{"compound": "bare copper(111)", "system": "reaction MoCl5 → MoCl5* (between the inhibitors) at a full inhibitor layer of acetic acid (bound by AcOH → C2H3O2* + ½ H2; 6.7 per nm²), less one molecule per cell,, 1.48 nm² cell", "method": "rev-vdW-DF2//r2SCAN+rVV10", "remark": "not checked against measurements; the inhibitors move aside, over an unknown barrier; the top may be a constrained point on the way into the layer", "TS energy relative to separated reactants [eV]": -0.50}
{"compound": "a-InGaZnO (In:Ga:Zn = 2:1:1)", "system": "In atom (bonded to 5 O; 3.98 Å from the defect) at an O vacancy holding one H (charge +1; as H on metal; the missing O was bonded to 3 In and 1 Zn; nearest metals Zn at 1.9 Å, In at 2.1 Å, In at 2.5 Å, In at 2.6 Å and Zn at 3.5 Å)", "method": "LAK on r2SCAN geometries", "remark": "such values missed their lab check, which had only other elements; a learned potential made the glass", "C_Q(¹¹⁵In) [MHz]": -167}
{"compound": "the reaction Al(CH3CH(CH3)O)(N(CH3)2)2* → Al(CH3CH(CH3)O)(N(CH3)2)* + N(CH3)2* on Al-terminated γ-TiAl(110)", "method": "rev-vdW-DF2", "remark": "this method missed its lab check", "intrinsic activation energy of the surface step, from the adsorbed reactant [eV]": 0.67, "transition-state level on the energy profile, with the gas-phase reactant as zero [eV]": -2.45}
{"compound": "Mo(OH)Cl₂ on Mo/N-terminated β-Mo₂N(001)", "method": "optB88-vdW//rev-vdW-DF2", "remark": "the same calculation in rev-vdW-DF2 missed its lab check; some starts fell apart, so it may be short-lived", "E_form using solid Mo and HCl, H₂O and H₂ gases as references [eV]": -4.14}
{"compound": "OH-terminated amorphous SiO₂ (4.1 OH nm⁻²)", "system": "reaction [CH3O3S]* + Mo(CO)6 → [CH3O3S]Mo(CO)5* + CO at a full inhibitor layer of methanesulfonic acid (bound by MeSO3H + OH* → CH3SO3* + H2O; 3.4 per nm²), less one molecule per cell,, 1.45 nm² cell, gas at 10 Pa", "method": "transition-state theory on r2SCAN+rVV10", "remark": "not checked against measurements; one patch of a glass that a learned potential made; the slab has a lower form; with estimated vibrations", "log10 of the pre-exponential factor for the reaction from the adsorbed state in s⁻¹ at 250 °C": 13.2, "log10[k(250 °C)/s⁻¹] for the adsorbed precursor state reacting": -2.4}
{"compound": "IrI3 adsorbed on Ir(111)", "method": "detailed balance with unit sticking on rev-vdW-DF2", "remark": "this method missed its lab check on binding energies", "log10(k_d/s⁻¹) for desorption at 200 °C": -46.0, "log10(k_d/s⁻¹) for desorption at 300 °C": -34.7, "log10(k_d/s⁻¹) for desorption at 400 °C": -26.8}
{"compound": "amorphous In-Ga-O with In:Ga = 3:1", "system": "O atom (neighbours Ga at 1.83 Å (which has 4 O), In at 2.10 Å (5 O), In at 2.13 Å (5 O); 3.0 Å from the defect) at an O vacancy holding one H (charge +1; as H on metal; the missing O was bonded to 3 In and 1 Ga; nearest metals Ga at 1.7 Å, In at 2.2 Å, In at 2.5 Å, Ga at 3.3 Å and In at 3.4 Å)", "method": "r2SCAN", "remark": "not checked against measurements; a learned potential made the glass; without the cell's charged background, about 0.2 eV higher per unit of positive charge; with the core hole its sign may differ", "initial-state O 1s binding energy relative to the average for oxygen in the defect-free film [eV]": 0.01, "initial-state oxygen 1s core-electron binding energy minus that of the same atom without the defect [eV]": -0.51}
{"compound": "w-Al₀.₇₅Sc₀.₂₅N with 4.17% As on the anion sublattice", "system": "stress-free, one quasi-random Al36Sc12N46As2 cell", "method": "r2SCAN+rVV10", "remark": "not checked against measurements", "cell length a [Å]": 3.256, "unit-cell dimension along the c axis [Å]": 5.043}
{"compound": "the gas-phase ion-pair formation e⁻ + RuClBr → RuCl⁺ + Br⁻ + e⁻", "method": "ωB97M-V//ωB97X-D3(BJ)", "remark": "not checked against measurements", "E_th (thermochemical, 0 K) [eV]": 8.25}
{"compound": "the gas-phase reaction IrCp(CO)(N2) → IrCp(N2) + CO", "method": "a collision-limit estimate on ωB97M(2)//PBE0-D3(BJ)", "remark": "not checked against measurements", "common logarithm of an upper bound on the high-pressure-limit rate constant in s⁻¹ at 200 °C": -12.6, "common logarithm of an upper bound on the high-pressure-limit rate constant in s⁻¹ at 300 °C": -7.2, "common logarithm of an upper bound on the high-pressure-limit rate constant in s⁻¹ at 400 °C": -3.4}
{"compound": "GeSi₃", "space_group": "No. 115", "system": "point defect In_{Si}, an ordered alloy, on the 2g site with 2 Si + 2 Ge neighbours at a mean 2.38 Å, with the pure elements as reservoirs", "method": "rev-vdW-DF2 with HSE06 band edges", "remark": "not checked against measurements", "defect formation enthalpy with the Fermi energy at midgap [eV]": 1.27, "lowest-formation-energy charge state at midgap [e]": -1}
{"compound": "single Pt atom on S-deficient freestanding monolayer GaS, one S atom removed from the top surface", "method": "HSE06+rVV10 on r2SCAN+rVV10 geometries", "remark": "the same calculation in r2SCAN+rVV10 missed its lab check", "E_bind at the most favourable binding site, free-atom reference, positive when bound [eV]": 7.21, "energy relative to an adatom on the pristine sheet at its deepest site [eV]": -3.85}
{"compound": "H-terminated GaN(0001) apart from the reaction site", "system": "reaction NH2* + H* → NH3(g) (recombinative desorption) at two neighbouring top atoms (Ga-NH2 and Ga-H), H on three top atoms in four, 1.05 nm² cell", "method": "r2SCAN+rVV10", "remark": "not checked against measurements; the surface rearranged as it relaxed", "ΔE to the non-interacting products (reaction energy) [eV]": 2.86, "reaction energy to the adsorbed products, before desorption [eV]": 1.17, "energy needed to release the adsorbed product into the gas phase [eV]": 1.69}
{"compound": "RuSi", "space_group": "Pm-3m", "system": "F on Ru's site", "method": "r2SCAN + defect scattering theory", "remark": "not checked against measurements", "residual resistivity increase per at.% of defects, dilute limit [μΩ cm per at.%]": 11.3}
{"compound": "wurtzite ZnO", "space_group": "P63mc", "system": "F on O's site next to a vacancy of Zn, charge 0, spin 1/2, about C1 symmetry, nucleus: F with 3 Zn at 2.04 to 2.06 Å, part of the defect, 3.65 Å from the atom with the most spin", "method": "HSE06", "net unpaired spin inside the atomic Voronoi polyhedron [electrons]": 0.000}
{"compound": "bare CoSi2(111), ending in a Si-Co-Si trilayer", "system": "C atom (in C2H6N; bonded to 3 H and N; one of 2 alike) of reacted Sn(NMe2)4 (split into C6H18N3Sn (on Co and Si) and C2H6N (on Si)), coverage 0.91 per nm²", "method": "r2SCAN on r2SCAN+rVV10 geometries", "remark": "other products may be lower", "ground-state QTAIM charge of C [e]": 0.37, "final-state Bader charge of C, including the core-hole charge [e]": -0.76, "gain in QTAIM electron population of the adsorbate due to the core hole (exaggerates the charge transfer)": 0.49, "range (max − min) of C 1s shifts over like atoms in the initial-state approximation [eV]": 0.06}
{"compound": "reaction 2 NH2* → NH3* + NH* on N/Ti-terminated TiN(100)", "method": "harmonic transition-state theory on rev-vdW-DF2", "remark": "this method missed its lab check on barriers; a lower minimum than the products' lies just after the saddle", "base-10 logarithm of the per-site reverse rate constant in s⁻¹ at 300 °C and unit coverages": 13.1}
{"compound": "an adlayer of atomic N on Al-terminated θ-CuAl2(001)", "system": "1.46 nm² cell", "method": "r2SCAN+rVV10//rev-vdW-DF2", "remark": "not checked against measurements", "mean energy of formation per adsorbate from N₂(g) at 0.7 per nm² [eV]": -1.61}
{"compound": "low-density non-crystalline InGaZnO₄ (mass density 5.24 g/cm³)", "system": "In atom (bonded to 6 O at 2.10 to 2.33 Å), defect-free, quenched sample 2", "method": "r2SCAN", "remark": "such values missed their lab check, which had only other elements; a learned potential made the glass; the sign means little, as η is near 1", "C_Q(¹¹⁵In) [MHz]": 54, "electric-field-gradient (EFG) asymmetry η": 0.96}
{"compound": "Al3Ni", "space_group": "Pnma", "method": "PBEsol + Boltzmann transport", "remark": "the same calculation in r2SCAN missed its lab check", "phonon-limited electrical resistivity along a at 373 K [μΩ·cm]": 17.8, "ρ_b(373 K), phonon-limited [μΩ·cm]": 14.1, "electron-phonon resistivity at 373 K along [001] [μΩ·cm]": 18.0, "direction-averaged phonon-limited resistivity at 373 K [μΩ·cm]": 16.4}
{"compound": "atomic H adlayer on Al/Ru-terminated RuAl(110)", "system": "1.01 nm² cell", "method": "optB88-vdW//rev-vdW-DF2", "remark": "not checked against measurements", "mean energy of formation per adsorbate from H₂(g) at 1.0 per nm² [eV]": -0.60, "mean energy of formation per adsorbate from H₂(g) at 3.9 per nm² [eV]": -0.64, "mean energy of formation per adsorbate from H₂(g) at 7.9 per nm² [eV]": -0.66, "mean energy of formation per adsorbate from H₂(g) at 9.9 per nm² [eV]": -0.59, "mean energy of formation per adsorbate from H₂(g) at 11.8 per nm² [eV]": -0.54, "mean energy of formation per adsorbate from H₂(g) at 13.8 per nm² [eV]": -0.51}
{"compound": "4H-SiC", "system": "point defect Ru_{Si}, 4H polytype, charge 0, on the Si site with 4 C at 1.89 to 1.90 Å, atom: C with 3 Si at 1.88 Å and 1 Ru at 1.98 Å, 2.0 Å from the defect", "method": "r2SCAN", "C Bader charge q (ground state) [e]": -2.21, "change in C Bader charge relative to the perfect crystal [e]": 0.52}
{"compound": "transition state in the aqueous cleavage of the Si-C bond of Si(OSiH3)3-CH3 (a cluster model of a low-k organosilicate) by acid hydrolysis with H3O⁺", "system": "3 further explicit waters, etchant at 1 mol/L, direct path with no adduct; at this point: Si-O forms, Si-C breaks and 3 H transfers", "method": "B3LYP-D4/C-PCM", "Si–C(leaving group) distance [Å]": 1.985, "imaginary frequency (absolute value) [cm-1]": 340, "internuclear distance of the nascent Si–O bond [Å]": 3.105, "angle between the forming bond and the leaving-group bond [°]": 175}
{"compound": "the aqueous cleavage of the Si-O bond of Si(OCH3)2(CH2OC(O)(C(CH3)(=CH2)))-OCH3 by acid hydrolysis with H3O⁺", "system": "3 further explicit waters, etchant at 1 mol/L, associative path", "method": "ωB97M-V/SMD//B3LYP-D4", "remark": "this method missed its lab check; probably too high, as the hydronium must stay beside the bond", "overall free-energy barrier ΔG‡ (25 °C, largest climb from the reactants or any earlier minimum) [kJ mol⁻¹]": 63.3, "decadic logarithm of the Eyring–Polanyi rate per bond in s⁻¹ at 25 °C with etchant at 1 mol dm⁻³": 1.7, "log_10 of the per-bond second-order Eyring rate constant (M⁻¹ s⁻¹) at 25 °C in the dilute limit": 1.7}